When CaPtN [No. 131] ((110)-plane biaxial strain: +4.5%) is calculated with GGA-PBEsol, the average volume per atom is 17.2 A^3/atom. When Ga4AsBi3 [No. 215] is calculated with r2SCAN+D3(BJ) (remark: doubtful: it includes the strain energy of another functional's geometry), the formation enthalpy is -0.06 eV per atom. We ran PET-MAD-S 1.6 (machine-learned potential) on Hf4PtZn [P4/mmm] and found that its Voigt–Reuss–Hill shear modulus is 45.36 GPa, its modulus of elasticity (Hill average) is 120.8 GPa, its elastic tensor component C11 is 170.6 GPa, its elastic tensor component C12 is 84.93 GPa, its elastic tensor component C13 is 108.5 GPa and its elastic tensor component C33 is 135.3 GPa. When In2TeS4 [No. 12] ((001)-plane biaxial strain: -1.5%) is calculated with HSE06+D3, the largest S–ligand distance in the first coordination shell is 2.559 Å.